| crystal | space group | functional | remark | highest optical phonon frequency at Γ [1/cm] |
|---|---|---|---|---|
| Cu2GaFeO4 | P-6m2 | MACE-MPA-0 (machine-learned potential) | without LO-TO splitting | 656 |